According to SevenNet-l3i5 (machine-learned potential), Pb$_2$Ti$_3$O$_8$ [C2/m] (+1% biaxial strain in the (010) plane) has an E(ε) − E(0) of 1.066 meV/atom and an average in-plane stress (tensile positive) of 1.180 GPa.